First-principles data

Ru at the CSL interface of Ir(111) with two graphene layers (solute coverage of one atom per 0.83 nm², surface unit cells matched 13:16, relative rotation 13.9°, -0.5% and -0.5% strain on graphene) was studied in r2SCAN+rVV10 (remark: not checked against measurements; an idealized interface, with no sites tried inside the graphene), where its free-surface segregation energy from a substitutional site in bulk Ir (negative if bound) (solute on the graphene fracture surface) equals 5.43 eV.

Nb at the Σ11 (113)[11̄0] symmetric tilt grain boundary of fcc Ir (area per solute atom of 0.86 nm²) was studied in r2SCAN meta-GGA (remark: not checked against measurements), where its free surface segregation energy E_seg (bulk Ir substitutional reference, as-cleaved solute site, exothermic negative) equals 0.33 eV.

Ni at the coincidence interface of Ir(111) with cubic (3C) SiC(111) terminated by Si (Γ = 1/0.77 atoms/nm², 4:3 interface supercell, twisted by 30°, SiC lattice strained 1.9% and 1.9%) was studied in r2SCAN meta-GGA (remark: not checked against measurements; an idealized interface, with no sites tried inside the SiC; the conductor would break within itself first; includes a transfer of charge that parted faces wouldn't have), where its solute segregation energy to the free SiC fracture surface relative to a substitutional site in bulk Ir (negative if bound) equals 0.09 eV.

Within r2SCAN meta-GGA, Si at the coincidence-site interface formed by Ir(111) and wurtzite-type AlN(0001̄) with N termination (Γ = 1/0.77 atoms/nm², 4:3 interface supercell, twisted by 30°, AlN lattice strained 1% and 1%) (remark: not checked against measurements; an idealized interface, with no sites tried inside the AlN; the fracture surfaces are metastable; includes a transfer of charge that parted faces wouldn't have) is found to have a solute segregation energy to the free AlN fracture surface relative to a substitutional site in bulk Ir (negative if bound) of -2.73 eV.